First-principles data

When C₁₃H₁₇NO₂S (space group P1̄) is calculated with r2SCAN+rVV10, the 2p orbital population per N atom (occupied states) is 3.7, the VBM-referenced center of mass of the occupied N 2p partial DOS is -2.99 eV, the 3p orbital population per S atom (occupied states) is 3.9 and the VBM-referenced center of mass of the occupied S 3p partial DOS is -2.34 eV.
We ran r2SCAN+U shifted to the HSE06 gap on BaNiP₂O₇ (space group P1̄) and found that its principal refractive index at 589 nm (6° from b) is 1.69, its n at 589 nm along the indicatrix axis 19° from the crystallographic c axis is 1.70 and its refractive index for 589 nm light polarised at an angle of 23° to the a-axis is 1.71.
We ran r2SCAN+rVV10 on NaPaS₃ (space group R3̄) and found that its sulfur electric field gradient (Vzz) is 0.72 ×10²¹ V/m², its quadrupole asymmetry parameter for sulfur is 0.48, its magnitude of CQ(S) is 1.21 MHz and its highest S NQR frequency is 0.631 MHz.
We ran r2SCAN on Sc₃Co₂Si₇ (space group Cmmm) and found that its 3d orbital population per Sc atom (occupied states) is 2.1, its normalized first moment of the occupied Sc 3d projected density of states about EF is -2.54 eV, its 3d orbital population per Co atom (occupied states) is 8.1, its normalized first moment of the occupied Co 3d projected density of states about EF is -2.53 eV, its 3p orbital population per Si atom (occupied states) is 2.9 and its normalized first moment of the occupied Si 3p projected density of states about EF is -4.20 eV.
We ran r2SCAN on K₃Na(SO₃)₂ (space group P3̄m1) and found that its E_hull is 81 meV per atom, its cohesive energy is 4.08 eV/atom and its crystal density is 2.57 g/cm³.
When Cs7Au4F (space group C2/m) is calculated with r2SCAN, the μ0M is 0.017 T and the DOS spin polarization at EF is -4 %.
When NbFeIrAl (space group F4̄3m) is calculated with r2SCAN, the Fe–Al nearest-neighbor distance is 2.65 Å, the Nb–Fe nearest-neighbor distance is 2.65 Å and the Nb–Ir nearest-neighbor distance is 2.65 Å.
When PtAg₅ (space group Cmmm) is calculated with r2SCAN, the average volume of platinum atoms by Bader partitioning is 19.6 Å^3 and the average volume of silver atoms by Bader partitioning is 16.3 Å^3.
When Sr₂Bi₃ (space group Pnna) is calculated with r2SCAN+rVV10, the minimum Bi–Bi interatomic distance is 3.09 Å and the Sr–Bi nearest-neighbor distance is 3.41 Å.
When Cs₂IrAgH₆ (space group P3̄m1) is calculated with r2SCAN shifted to the HSE06 gap, the static index of refraction (electronic only) is 1.88, the high-frequency relative permittivity is 3.54, the RI at 589 nm is 1.93, the static electronic birefringence is 0.135, the Δn at 589 nm is 0.162 and the reciprocal dispersive power is 24.
When CrSBr (space group Pmmn) is calculated with r2SCAN+rVV10, the avg. Bader charge (Cr) is 1.43 e, the avg. Bader charge (S) is -0.91 e and the avg. Bader charge (Br) is -0.52 e.
When LaAuGe (space group P6₃mc) is calculated with r2SCAN, the DOS at the Fermi level is 0.19 per eV per atom.
When AgInGeSe₄ (space group I4̄) is calculated with r2SCAN+rVV10, the ratio of bulk modulus to shear modulus is 2.03, the longitudinal elastic wave velocity (vl) is 3.32 km s⁻¹, the transverse sound velocity is 1.81 km s⁻¹, the Debye-averaged speed of sound is 2.02 km s⁻¹, the Debye temp. is 203 K and the minimum lattice contribution to the thermal conductivity is 0.44 W m⁻¹ K⁻¹.
We ran r2SCAN+U on Rb₃Ag₂FeF₉ (space group P3̄m1) and found that its DOS at the Fermi level is 0.18 per eV per atom.
We ran r2SCAN+rVV10 on La₄SnSbO (space group Cmcm) and found that its avg. Bader charge (La) is 1.31 e, its avg. Bader charge (Sn) is -1.98 e, its avg. Bader charge (Sb) is -1.85 e and its avg. Bader charge (O) is -1.43 e.
We ran r2SCAN+rVV10 on GaAlBi2 (space group I-42d) and found that its Ga–Bi nearest-neighbor distance is 2.74 Å and its Al–Bi nearest-neighbor distance is 2.75 Å.
When TaNbS4 (space group Pm) is calculated with r2SCAN+rVV10, the Ta–S nearest-neighbor distance is 2.46 Å and the Nb–S nearest-neighbor distance is 2.48 Å.
When Bi₂₅MnO₄₀ (space group C2) is calculated with r2SCAN+U, the opposite-spin valence band edge below the VBM is 0.00 eV and the E_CBM(opposite spin) − E_CBM is 0.19 eV.
We ran r2SCAN shifted to the HSE06 gap on Rb₂Na₃H₅ (space group C2/m) and found that its direct absorption onset at α = 1 μm⁻¹ is 4.47 eV, its computed absorption onset relative to the band gap is 0.29 eV, its direct absorption onset at α = 10 μm⁻¹ is 4.86 eV, its 589 nm absorption coefficient due to k-conserving transitions is 0.00 per μm and its ideal solar conversion efficiency of a 0.5 micron thick PV cell without phonon-assisted absorption is 0.0 %.
When TaNbGaC (space group P-6m2) is calculated with r2SCAN, the interband contribution to ε2 at 3 eV is 18 and the interband contribution to ε2 at 5 eV is 10.
We ran r2SCAN with spin–orbit coupling on KGe₂Se₄ (space group Cm) and found that its valence-band spin splitting Δv is 110 meV, its spin-splitting coefficient αVB is 0.64 eV Å and its SOC-induced conduction-band spin splitting is 22 meV.
When MnCuSb2 (space group P-3m1) is calculated with r2SCAN, the manganese electric field gradient (Vzz) is -0.90 ×10²¹ V/m², the quadrupole asymmetry parameter for manganese is 0.00, the magnitude of CQ(Mn) is 7.21 MHz, the highest Mn NQR frequency is 2.16 MHz, the copper electric field gradient (Vzz) is -1.74 ×10²¹ V/m² and the quadrupole asymmetry parameter for copper is 0.00.
We ran r2SCAN on Y₅Sn₃Se (space group P6₃/mcm) and found that its Y 4d PDOS at EF (states/eV/Y atom) is 0.82, its Sn 5s PDOS at EF (states/eV/Sn atom) is 0.006, its Sn 5p PDOS at EF (states/eV/Sn atom) is 0.064 and its Se 4p PDOS at EF (states/eV/Se atom) is 0.050.
When Hf₂Al₆Ge (space group C2/m) is calculated with r2SCAN, the DOS at the Fermi level is 0.43 per eV per atom.
We ran r2SCAN+rVV10 on La₃MgO (space group Cmmm) and found that its lightness in the CIE L*a*b* color space is 84, its redness (a*) is -2, its b* value is 5 and its C* is 5.
When Sr₂Zn₃GaSn₄ (space group P4̄m2) is calculated with r2SCAN, the reflectance at 450 nm is 58 %, the reflectance at 550 nm is 57 %, the reflectance at 633 nm is 56 % and the reflectance at 650 nm is 56 %.
We ran r2SCAN+rVV10 on C7H3ClN4 (space group P21/c) and found that its average volume of carbon atoms by Bader partitioning is 9.1 Å^3, its average volume of hydrogen atoms by Bader partitioning is 4.8 Å^3, its average volume of nitrogen atoms by Bader partitioning is 18.4 Å^3 and its average volume of chlorine atoms by Bader partitioning is 26.2 Å^3.
We ran r2SCAN on KOs(PO4)2 (space group R-3) and found that its ΔE to next VB (same spin) is 0.38 eV.
We ran r2SCAN on La2Co5Si4 (space group Fmmm) and found that its average volume of lanthanum atoms by Bader partitioning is 20.7 Å^3, its average volume of cobalt atoms by Bader partitioning is 14.5 Å^3 and its average volume of silicon atoms by Bader partitioning is 14.6 Å^3.
When BaPt₂Bi₂ (space group I4/mmm) is calculated with r2SCAN+rVV10, the DOS at the Fermi level is 0.45 per eV per atom.
When Sr2Si2O5(OH)2·H2O (space group Fdd2) is calculated with r2SCAN, the electron density-of-states effective mass is 0.46 m₀, the effective density of states for electrons at room temperature is 7.9e+18 per cm³, the energy separation to the next conduction band is 1.67 eV, the effective hole mass is 7.8 m₀, the valence band DOS mass is 6.0 m₀ and the effective density of states for holes at room temperature is 3.7e+20 per cm³.
We ran r2SCAN on BaZnTi2O6 (space group C2/c) and found that its band gap pressure coefficient is -5.2 meV/GPa, its computed volume deformation potential of the band gap aV is 0.48 eV, its computed slope of the minimum direct gap vs. ln(V/V0) is 0.53 eV and its K is 92.5 GPa.